Compound, Symmetry, Functional, Energy of formation [eV per atom]
WMo₂N, "C2/m, No. 12", DFT (r2SCAN), -0.19
MnHf₂S₄, "Fd3̄m, No. 227", DFT (r2SCAN), -1.53